Formula  Space group  Case  Method  Remark  Result
hexagonal pentatitanium trisilicide  -  Cd-for-Si substitution (Cd_Si), site fraction 1/12  r2SCAN  -  lattice parameter a 7.483 Å; lattice constant c 5.150 Å; average of the 11 shortest interatomic distances from the doping site 2.798 Å; relative variation of the volume per atom 1.784 %
Fe-Ni-Al-Ga compound Fe2Ni12AlGa  I4/mmm, no. 139  -  SOGGA11  doubtful: it includes the strain energy of another functional's geometry  formation energy -0.12 eV atom⁻¹